First-principles data

Within LAK on r²SCAN geometries, a Zn atom (with a share of the trapped electrons; neighbours O at 2.01, 2.05 and 2.14 Å; nearest metal Ga at 2.42 Å; 3.24 Å from the defect) at interstitial H (charge -1; as a hydroxyl; nearest metals Zn at 2.4 Å, Zn at 2.6 Å, In at 2.8 Å, Zn at 3.2 Å and In at 3.3 Å) in amorphous InGaZnO4 of low density (5.53 g/cm³) (remark: such values missed their lab check; a learned potential made the glass; metals trap two of the electrons, and in HSE06 such forms are almost never as stable as charge +1; the sign means little, as η is near 1) is found to have a ⁶⁷Zn quadrupole coupling constant (C_Q) of -27.7 MHz and a quadrupole asymmetry parameter η of 0.90.

Within r2SCAN meta-GGA, a Zn atom (bonded to 4 O; 2.96 Å from the defect) at an O vacancy holding two H (charge +2; as one H on metal and a hydroxyl; the missing O was bonded to 2 In and 2 Zn; nearest metals Zn at 1.9 Å, In at 2.0 Å, In at 2.3 Å, Zn at 3.0 Å and Zn at 3.5 Å) in a-In-Zn-O (cation ratio In:Zn = 1:2) (remark: such values missed their lab check; a learned potential made the glass; the sign means little, as η is near 1) is found to have a ⁶⁷Zn quadrupole coupling constant (C_Q) of -26.3 MHz and a quadrupole asymmetry parameter η of 0.92.